Calculated properties

crystal & symmetry & case & theory & remark & result \\
\hline
zincblende SiGe & - & B_i center, atomically ordered alloy, net magnetization 1 μB/cell (q = 0), 0 μB/cell (q = -1), metastable structure at q = -1 & HSE06 & one charge is never the lowest (negative U); a lower electronic state was found; such values missed their lab check & lattice relaxation energy in charge state 0, starting from the relaxed structure of charge state -1 0.26 eV; Huang–Rhys factor in charge state 0, starting from the geometry of charge state -1 24; effective phonon frequency ħΩ for charge state 0 in the 0/-1 configuration coordinate diagram 11 meV; lattice relaxation energy in charge state -1, starting from the relaxed structure of charge state 0 0.29 eV; Huang–Rhys factor in charge state -1, starting from the geometry of charge state 0 19; effective phonon frequency ħΩ for charge state -1 in the 0/-1 configuration coordinate diagram 15 meV \\
4H-SiC & P6_3mc, No. 186 & Fe_i center, total spin moment of 3 μB in the +1 charge state and 2 μB in the 0 charge state, with a metastable structure in the 0 charge state & DD-r2SCAN & such values missed their lab check & lattice relaxation energy in charge state +1, starting from the relaxed structure of charge state 0 0.46 eV; Huang–Rhys factor in charge state +1, starting from the geometry of charge state 0 8.8; effective phonon frequency ħΩ for charge state +1 in the +1/0 configuration coordinate diagram 46 meV; lattice relaxation energy in charge state 0, starting from the relaxed structure of charge state +1 0.37 eV; Huang–Rhys factor in charge state 0, starting from the geometry of charge state +1 7.3; effective phonon frequency ħΩ for charge state 0 in the +1/0 configuration coordinate diagram 42 meV \\
sinoite (Si2N2O) & - & H_i center, total magnetization (μB): 0 for q = +1, 1 for q = 0 & DD-r2SCAN & a lower electronic state was found; one charge is never the lowest (negative U); such values missed their lab check & lattice relaxation energy in charge state +1, starting from the relaxed structure of charge state 0 5.25 eV \\
β-Si3N4 & - & P_Si center, total magnetization (μB): 1 for q = -2, 0 for q = -3 & DD-r2SCAN & it has rearranged away from the named sites; one charge is never the lowest (negative U); such values missed their lab check & lattice relaxation energy in charge state -2, starting from the relaxed structure of charge state -3 1.39 eV; Huang–Rhys factor in charge state -2, starting from the geometry of charge state -3 28; effective phonon frequency ħΩ for charge state -2 in the -2/-3 configuration coordinate diagram 46 meV; lattice relaxation energy in charge state -3, starting from the relaxed structure of charge state -2 1.34 eV; Huang–Rhys factor in charge state -3, starting from the geometry of charge state -2 23; effective phonon frequency ħΩ for charge state -3 in the -2/-3 configuration coordinate diagram 54 meV \\